Computed values

## ZrNiBi (space group Cmcm)
r2SCAN+rVV10 results
volume: 22 Å³ per atom

## Pr4Ga2O9 (space group P21/c), Er on Pr's site, site 4e at 0.47 0.59 0.19
r2SCAN with HSE06 band edges results
unpaired electrons outside 4f shells (charge +1): 1
unpaired electrons outside 4f shells (charge 0): 0.00

## BeCdGe₂P₄ (space group #82), antimony-for-germanium substitution, site 2b at 0 0 0.5, in the growth that favours it most
r2SCAN with HSE06 band edges results
formation energy with Fermi level at valence band top (charge +1): 0.33 eV
formation energy with Fermi level at valence band top (charge 0): 1.43 eV
formation energy with Fermi level at valence band top (charge -1): 2.87 eV

## AuPS₄ (space group #2), bromine-for-sulfur substitution, site 2i at 0.33 0.97 0.83
HSE06 results
transition level above valence band (+1/0): 0.72 eV
transition level below conduction band (+1/0): 1.15 eV
transition level above valence band (0/-1): 1.49 eV
transition level below conduction band (0/-1): 0.37 eV

## Gd3MoO7 (space group P212121), (011) surface, ending in half a plane of O over 2 O, O, 3 O, 2 Gd, Gd2Mo2, 2 Gd, 3 O, O, 2 O, 2 O and O, from the bulk band edges
HSE06 results
ionization potential: 5.3 eV

## YCuS₂ (space group #62), native yttrium interstitial
r2SCAN with HSE06 band edges results
zero phonon line (hole capture at charge +2): 1.61 eV
relaxation energy (hole capture at charge +2): 0.31 eV
mean phonon energy (hole capture at charge +2): 27 meV
lower bound on the Huang Rhys factor (hole capture at charge +2): 11.6
classical barrier to nonradiative capture (hole capture at charge +2): 1.35 eV
emission peak if radiative (hole capture at charge +2): 1.30 eV

## ferroelectric Sn₂P₂S₆, (010) face, outermost layer a half layer of S, subsurface a half layer of S and SnP, from the bulk band edges
r²SCAN results
electron affinity: 3.8 eV

## Er₂HfS₅ (space group #62), erbium-on-hafnium antisite defect, in the growth that favours it most
r2SCAN with HSE06 band edges results
remark: further charges may be stable
formation energy with Fermi level at valence band top (charge +1): 1.43 eV
formation energy with Fermi level at valence band top (charge 0): 1.39 eV
formation energy with Fermi level at valence band top (charge -1): 1.45 eV